Q: What does HSE06 on r²SCAN geometries give for an In atom (bonded to 5 O; to 6 O without the defect; 2.32 Å from the defect) at an O vacancy holding one H (charge +1; as H on metal; the missing O was bonded to 3 In; nearest metals In at 1.9 Å, In at 2.2 Å, In at 2.3 Å, Ga at 2.9 Å and Ga at 3.5 Å) in a-InGaZnO4 cooled at a rate of 3 × 10¹² K/s (remark: such values missed their lab check, which had only other elements; a learned potential made the glass)?
A: The indium-115 quadrupolar coupling C_Q is 205 MHz.